First-principles data

| Formula | Space group | Method | Result |
|---|---|---|---|
| WPd2Pt6 | Immm | DFT (r2SCAN) | mean interatomic distance between palladium and its 12 nearest neighbouring atoms 2.800 Å |
| Fe2Co4PdPt5 | Cm | DFT (PBEsol) | mean interatomic distance between palladium and its 12 nearest neighbouring atoms 2.702 Å; mean interatomic distance between platinum and its 12 nearest neighbouring atoms 2.687 Å |